{"formula": "Zr2Al2O7 glass", "case": "reaction Al-O + H2 → Al-H + H-O of one molecule with one Al-O bond, at one 1.86 Å bond picked for a low transition state, with the attacked Al bonded to 5 O, and the leaving O to 2 Al and 2 Zr at angles of 90°, 132° and 140° to the bond", "xc": "rev-vdW-DF2 on r2SCAN+rVV10 geometries", "remark": "the same calculation in r2SCAN+rVV10 missed its lab check on reaction energies; a learned potential made the glass; other bonds change too; the search is unsure in glasses with a metal", "net reaction energy E_rxn (reference: molecule in vacuum and empty glass matrix, negative values favorable) [eV]": 0.90}
{"formula": "Al(CH2CHCH2)Cl2(a) → AlCl2(a) + CH2CHCH2(a) at the Al-terminated NiAl(100) surface", "xc": "RPBE//rev-vdW-DF2", "remark": "this method puts whole depositions too far uphill", "reaction energy relative to isolated adsorbed species, without coadsorbate interactions [eV]": -0.56}
{"formula": "clean (100) surface of TiN", "case": "reaction SiH2Cl2 → SiH2Cl* + Cl* (dissociative adsorption), 1.16 nm² cell", "xc": "r2SCAN+rVV10", "remark": "not checked against measurements; its electronic state is in doubt", "ΔE_rxn from the separated reactants to the product [eV]": -1.66, "reaction energy at the most stable site found, from separated reactants to product [eV]": -1.94}
{"formula": "amorphous Si3N4 with 4.3 NH2 and 4.3 NH per nm²", "case": "etch step (*N)2(*NH)Si(NH2) + HF(g) + NH3(g) → (*N)2SiF(NH2)···*NH2 + NH3(g) (HF adding across the Si-N back bond (to *NH), with NH3 as the proton's relay), at the Si that starts bonded to N at 1.71, N at 1.71, N at 1.81 and N at 1.85 Å, 1.16 nm² cell", "xc": "RPBE//r2SCAN+rVV10", "remark": "not checked against measurements; its edge-sharing tetrahedra may be unusually reactive; one patch of a glass that a learned potential made; one site of one small amorphous model; other bonds change too; the surface is metastable, as it has a lower form", "reaction energy from separated reactants to separated products [eV]": -2.59, "E(adsorbed products) − E(separated reactants) [eV]": -2.75, "energy required to desorb the volatile reaction product [eV]": 0.16}
{"formula": "amorphous Si2N2O", "case": "reaction Si-O + CH3OH → Si-OCH3 + H-O of one molecule with one Si-O bond, mean over 3 typical bonds", "xc": "r2SCAN on r2SCAN+rVV10 geometries", "remark": "the same calculation in r2SCAN+rVV10 missed its lab check on reaction energies; a learned potential made the glass; at some sites the attacked bond doesn't fully break", "net reaction energy E_rxn (reference: molecule in vacuum and empty glass matrix, negative values favorable) [eV]": 2.74}
{"formula": "the reaction H2O* + I* → HI* + OH* on Ni/Si-terminated NiSi(010) (axes b < a < c)", "xc": "r2SCAN+rVV10//rev-vdW-DF2", "remark": "not checked against measurements", "reaction energy relative to isolated adsorbed species, without coadsorbate interactions [eV]": 0.63}
{"formula": "the reaction Al(hfac)Cl* → Al(hfac)* + Cl* on Al/Cu-terminated θ-CuAl2(101)", "case": "hfac: hexafluoroacetylacetonate", "xc": "RPBE//rev-vdW-DF2", "remark": "this method puts whole depositions too far uphill", "reaction energy relative to isolated adsorbed species, without coadsorbate interactions [eV]": 0.29}
{"formula": "the reaction N2* → 2 N* on Rh(211) precovered with 9.4 NH per nm²", "case": "1.07 nm² cell", "xc": "RPBE//rev-vdW-DF2", "remark": "not checked against measurements; the layer rearranges into a higher form than its reference, and a lower one may exist", "reaction energy relative to isolated adsorbed species, without coadsorbate interactions [eV]": 2.62}
{"formula": "surface reaction N2H4(ads) + Cl(ads) → NH2NH(ads) + HCl(ads) on Mo(321) bearing 7.2 preadsorbed Cl per nm²", "case": "1.11 nm² cell", "xc": "rev-vdW-DF2", "remark": "not checked against measurements", "reaction energy relative to isolated adsorbed species, without coadsorbate interactions [eV]": 1.50}
{"formula": "otherwise clean Ge(111)-2×2 with adatoms", "case": "reaction Br* + H* → HBr(g) (recombinative desorption) at an adatom and the nearest rest atom (Ge-Br and Ge-H), 1.66 nm² cell", "xc": "r2SCAN+rVV10", "remark": "not checked against measurements", "reaction energy to the separated products [eV]": 1.64}
{"formula": "reaction Si2H6* → 2 SiH3* on Si-terminated tetragonal WSi2(112) precovered with 4.0 N(CH3)2 per nm²", "case": "1.24 nm² cell", "xc": "rev-vdW-DF2", "remark": "not checked against measurements", "reaction energy relative to isolated adsorbed species, without coadsorbate interactions [eV]": -0.61}
{"formula": "elementary step cyclo[C(CH2O)CHCHCHCH]* + O* -> cyclo[C(CHO)CHCHCHCH]* + OH* on the Pt(111) surface", "xc": "RPBE//rev-vdW-DF2", "remark": "not checked against measurements", "reaction energy relative to isolated adsorbed species, without coadsorbate interactions [eV]": -0.44}
{"formula": "surface reaction SiICH3* → CH3* + SiI* on the Si termination of HfSi(210) indexed with b < c < a", "xc": "rev-vdW-DF2", "remark": "not checked against measurements", "reaction energy relative to isolated adsorbed species, without coadsorbate interactions [eV]": 0.70}
{"formula": "clean α-quartz SiO2(0001) terminated with Si–O–Si bridges", "case": "reaction SiH(NMe2)3 → SiH(NMe2)2* + NMe2* (dissociative adsorption), 1.44 nm² cell", "xc": "HSE06-D3(BJ)//r2SCAN+rVV10 with a ωB97M-V cluster correction", "remark": "not checked against measurements; another bond may react more easily; may be largely strain", "ΔE_rxn (separated reactants → product) [eV]": 2.78}
{"formula": "breakdown of CH3NH2 already adsorbed on Si/Ti-terminated Ti5Si3(0001) into CH3* and NH2*", "xc": "r2SCAN+rVV10//rev-vdW-DF2", "remark": "not checked against measurements; run without spin, with rev-vdW-DF2's change with spin added; the program warned about an electronic state", "reaction energy relative to isolated adsorbed species, without coadsorbate interactions [eV]": -2.08}
{"formula": "Ni(CH2CHCH2)2* → Ni(CH2CHCH2)* + CH2CHCH2* on Ni-terminated δ-Ni2Si(100) (b < a < c)", "xc": "rev-vdW-DF2", "remark": "this method puts whole depositions too far uphill", "reaction energy relative to isolated adsorbed species, without coadsorbate interactions [eV]": -0.34}